Simulation summary

At the r2SCAN+rVV10 level, antipolar orthorhombic (Pbca) ZrO2 with Ge on 12.5% of the cation sites, with the dopants filling adjacent cation planes in turn, normal to the polar phase's a axis (stress-free, Zr28Ge4O64 cell) shows an average Bader charge of Ge of 2.50 e, an average Bader charge of Zr of 2.69 e and an average Bader charge of O of -1.33 e.
At the r2SCAN+rVV10 level, antipolar Pbca ZrO2 co-doped with 3.12% Y on the cation sublattice and 1.56% F on the anion sublattice (stress-free, Zr31YO63F SQS supercell, one configuration) shows an average Bader charge of Y of 2.26 e, an average Bader charge of Zr of 2.69 e, an average Bader charge of O of -1.35 e and an average Bader charge of F of -0.82 e.
At the HSE06 hybrid DFT level, ruthenium interstitial migration in c-boron nitride (path: the lowest for long-range travel, charge +1) (remark: not checked against measurements) shows a migration energy of 2.27 eV.
According to transition-state theory on r2SCAN+rVV10, the reaction C4H10N* → C4H8 + NH2* at a full inhibitor layer of butylamine (bound by BuNH2 → C4H10N* + ½ H2; 6.1 per nm²) on bare W(110) slab (cell footprint 1.48 nm²) (remark: this method missed its lab check on layers' densities and losses; with estimated vibrations) has a log10 of the forward-reaction A-factor (in 1/s) at 250 °C of 13.1 and a log10 k_fwd (k_fwd in s⁻¹) at 250 °C of -2.2.